DFT results

r²SCAN on r²SCAN+rVV10 geometries run on Ir(111) with a quarter monolayer of O adsorbed at fcc hollows in a (2×2) pattern, surface Ir atom (bonded to 9 Ir, and to F of the adsorbate; 1.3 Å below the adsorbate-free surface's top heavy atom) beside intact adsorbed hexafluorobutadiene, adsorbate coverage of 0.98 per nm² (remark: at best metastable, as a reacted form is lower; a bond of the surface opens) finished: ground-state QTAIM charge of Ir = 0.12 e, QTAIM charge of Ir in the presence of the core hole, including the hole's charge = -0.05 e